Simulation summary

the second intermediate in the aqueous cleavage of the Si-O bond of Si(OSiH3)(OH)2-OSiH3 (a cluster model of SiO2) by two HF (3 further explicit waters, etchant at 1 mol/L, its parts already together, associative path; at this point: adduct) was studied in B3LYP-D4/C-PCM, where its distance between the central Si and the leaving O equals 1.860 angstrom, its Si–F bond distance (new bond) equals 1.704 angstrom and its angle between the newly formed bond and the leaving-group bond equals 179 deg.
The F(O)-V(O) associate in baddeleyite-type hafnium oxide (4-fold Hf-coordinated O site (mean distance 2.20 Å) and 3-fold Hf-coordinated O site (mean distance 2.08 Å), total magnetic moment 0 μB for q = -1 and 1 μB for q = -2) was studied in DFT-HSE06 (remark: a lower electronic state was found; the host also self-traps holes; such energies were too low in their lab check), where its vertical PL energy, valence band hole captured by the defect at q = -2 equals 4.83 eV.
Within LAK with a full core hole on r2SCAN geometries, an O atom (neighbours Ga at 1.93 Å (which has 5 O), Zn at 1.98 Å (5 O), Zn at 2.00 Å (4 O), In at 2.13 Å (6 O)) in a-In–Ga–Zn–O with cation ratio In:Ga:Zn = 2:1:2 (quenched sample no. 2, free of defects, convolved with a 1 eV broadening function, energies calibrated on the observed peak of ZnO) (remark: not checked against measurements; a learned potential made the glass) is found to have an O K-edge XAS peak cross-section (1st of 3 peaks) of 1.11 Mb, a σ_abs at O K-edge peak 2 of 3 of 0.79 Mb and an O K-edge absorption cross section at the 3rd of 3 peaks of 0.65 Mb.
The reaction C2H5O* → C2H4 + OH* at a full inhibitor layer of ethanol (bound by EtOH + OH* → C2H5O* + H2O; 5.6 per nm²) on Cu₂O(100) with a bridging OH density of 5.6 nm⁻², as a model of the native oxide on Cu (1.43 nm² supercell) was studied in transition-state theory on rev-vdW-DF2//r2SCAN+rVV10 (remark: r2SCAN+rVV10 missed its lab check on layers' densities and losses), where its forward Arrhenius activation energy at 250 °C equals 2.29 eV, its log10 of the forward rate constant in s⁻¹ at 250 °C equals -8.5 and its log10(k_rev/s⁻¹) at 250 °C equals -5.2.
The V(O)-V(Si) associate in sinoite (disilicon dinitride oxide) (charge -3, spin 1/2, about C1 symmetry, nucleus: O with 2 Si at 1.63 Å, 3.83 Å from the atom with the most spin) was studied in DFT-HSE06, where its ¹⁷O A_iso equals -4.98 MHz, its axial component of the ¹⁷O hyperfine tensor, (A∥ − A_iso)/2 equals -0.42 MHz, its C_Q(¹⁷O) equals -5.44 MHz, its EFG asymmetry parameter η equals 0.06, its net spin within the atom's Voronoi cell equals 0.003 electrons and its spin-up minus spin-down s occupation in the atom's PAW sphere equals 0.001 electrons.
Within scalar-relativistic r2SCAN, the tellurium–thallium neutral-atom pair in isolation (spin treatment: unrestricted, state: lowest found) is found to have a difference between the numbers of majority- and minority-spin electrons at 1 Å of 1, a difference between the numbers of majority- and minority-spin electrons at 1.1 Å of 1, a difference between the numbers of majority- and minority-spin electrons at 1.2 Å of 1, a difference between the numbers of majority- and minority-spin electrons at 1.3 Å of 1, a difference between the numbers of majority- and minority-spin electrons at 1.4 Å of 1 and a difference between the numbers of majority- and minority-spin electrons at 1.5 Å of 1.
AlHCl₂* → AlHCl* + Cl* on the Al-terminated RuAl(100) surface was studied in optB88-vdW//rev-vdW-DF2 (remark: the same calculation in rev-vdW-DF2 missed its lab check), where its E_a from the adsorbed reactant equals 0.56 eV and its saddle-point energy with respect to the gaseous reactant equals -1.97 eV.
Within LDA on r2SCAN+rVV10 geometries, a substrate-free Hf₀.₅Zr₀.₅O₂ film 3 cation layers thick, cut parallel to the (-111) plane of the monoclinic P21/c crystal (clean slab, Hf planes alternating with Zr planes, in-plane lattice optimized, areas referred to the as-cut slab) (remark: not checked against measurements) is found to have a specific surface energy (mean of both faces) of 1.2 J m⁻², an energy measured from that of the bulk P21/c monoclinic structure of 568.3 meV per cation and an absolute vacuum-level difference between the two surfaces of 0.00 eV.
C2(ads) → 2 C(ads) on CoSi(100) (Co/Si termination) was studied in harmonic transition-state theory on rev-vdW-DF2 (remark: this method missed its lab check on barriers; the surface itself rearranges), where its log10 of the forward rate coefficient in s⁻¹ at 200 °C equals -9.6, its log10 of the forward rate coefficient in s⁻¹ at 300 °C equals -5.7, its log10 of the forward rate coefficient in s⁻¹ at 400 °C equals -2.9 and its log10 of the backward rate constant in site⁻¹ s⁻¹ at 300 °C and unit coverages equals 4.8.
Within CCSD(T)//ωB97X-D3(BJ) (ωB97X-V for some structures), the gas-phase ligand exchange MoOF4 + Si2H6 → MoH(O)F3 + SiH3SiH2F (remark: not checked against measurements; its basis overbinds saddles with such heavy atoms, so the barrier is probably too low) is found to have an activation enthalpy ΔH‡ at 298 K for the singlet pathway from isolated reactants of 72.7 kJ mol⁻¹.
Tetrakis(dimethylamido)hafnium adsorbed on a full inhibitor layer of methoxytrimethylsilane (bound by SiMe3(OMe) → SiC4H11O* + ½ H2; 2.7 per nm²) on clean W(110) (1.48 nm² supercell) was studied in r2SCAN+rVV10, where its minimum Hf(molecule)–H(inhibitor) distance equals 3.02 angstrom, its vertical position of the precursor's Hf atom relative to the topmost non-hydrogen atom of the unperturbed layer, positive above equals 2.7 angstrom and its total Bader charge of the adsorbed molecule equals 0.00 e.
Within optB88-vdW//r2SCAN+rVV10, bis(ethylcyclopentadienyl)ruthenium adsorbed on a full inhibitor layer of benzotriazole (bound by benzotriazole → C6H4N3* + ½ H2; 5.0 per nm²) on bare TiN(100) (1.78 nm² cell) (remark: not checked against measurements) is found to have a molecular E_ads, negative for exothermic adsorption of -0.89 eV.
A surface Ga atom (bonded to 3 O, and to O of the adsorbate; 1.3 Å below the adsorbate-free surface's top heavy atom) beside intact adsorbed hexafluoroacetylacetone (enol) on a-InGaZnO₄ (6.9 OH/nm²) (coverage = 0.86/nm2) was studied in r2SCAN ΔSCF on r2SCAN+rVV10 geometries (remark: its lab check passed, but had no case like this; one small patch, and a learned potential made the glass; the surface is metastable, as it has a lower form; at best metastable, as a reacted form is lower; a bond of the surface opens), where its gallium 2p3/2 core-electron binding energy shift (ΔCEBE) from the same level in the substrate equals 0.86 eV, its initial-state term of ΔE_B(Ga 2p3/2) relative to the substrate line equals 0.49 eV and its final-state contribution to the Ga 2p3/2 core-level shift relative to the substrate peak equals 0.37 eV.
Within r2SCAN on r2SCAN+rVV10 geometries, a surface Si atom (bonded to 3 N, and to O of the adsorbate; 1.4 Å below the adsorbate-free surface's top heavy atom) beside reacted HCHO (turned into CH4NO (with NH2 from the slab, on Si)) on (0001) surface of β-Si₃N₄ with NH₂ and NH coverages of 6.0 and 6.0 nm⁻² (coverage = 0.67/nm2) (remark: other products may be lower) is found to have a ground-state Bader charge of Si of 3.12 e and a final-state Bader charge of Si, including the core-hole charge of 3.16 e.
The reaction 1/2 Cl2(g) → Cl(surface) on initially bare Al(110), after adsorbing 1.1 Cl per nm² (0.90 nm² cell) was studied in r2SCAN+rVV10 (remark: this method missed its lab check), where its integral reaction energy at this coverage, averaged from zero coverage equals -2.57 eV.
Within DFT-PBEsol, As hopping between interstitial positions in germanium (path: the lowest for long-range travel, charge +1) is found to have an E_m of 0.09 eV.